Simulation summary

Zn2LiNaP2 [P6_3mc] | r2SCAN+rVV10 | maximum thickness-mode coupling k_t² for longitudinal bulk acoustic waves: 20.2 % | largest d_33 over all crystal orientations: 28.1 pC/N | maximum longitudinal piezoelectric constant e_33: 0.93 C/m2 | maximum piezoelectric voltage constant g_33: 223.3 mV m/N | hydrostatic piezoelectric strain constant: 25.3 pC/N | highest piezoelectric charge constant in shear: 24.1 pC/N
Cd3LiKO4 [Cm] | HSE06 | formation energy per atom: -1.22 eV atom⁻¹
Sr4NiAu [Pmc21] | r2SCAN | mean imaginary relative permittivity ε″ due to interband transitions in the 800–2500 nm range: 30.4 | average 700–1350 nm optical absorption per particle volume for a small spherical nanoparticle in water: 6.0 μm² per μm³ | average 400–700 nm optical absorption per particle volume for a small spherical nanoparticle in water: 38.5 μm² per μm³
Ni2La2AsP [P-6m2] | r2SCAN | cell volume per atom: 19.9 A^3/atom